Computed values

DFT (r2SCAN) run on a-InGaZnO4 at a low density of 4.75 g/cm³, Zn atom (bonded to 3 O; 3.08 Å from the defect) at an O vacancy (charge +2; the missing O was bonded to 3 In; nearest metals In at 2.4 Å, In at 2.6 Å, In at 2.9 Å, Zn at 3.1 Å and In at 4.0 Å) (remark: such values missed their lab check; a learned potential made the glass) finished: quadrupole coupling C_Q of ⁶⁷Zn = 52.4 MHz, field-gradient asymmetry η = 0.21